Computed values

[PBE0-D3(BJ)] gas-phase reaction BiHCl2 → BiCl2 + H: r(Bi-H), leaving ligand, reactant geometry = 1.797 Å, Wiberg-Mayer bond order to the leaving group (total) = 0.94, relaxed force constant of the dissociating bond = 192 N/m, total Bader charge of the departing ligand in the reactant complex = -0.28 e, D_e to unrelaxed fragments = 242 kJ mol⁻¹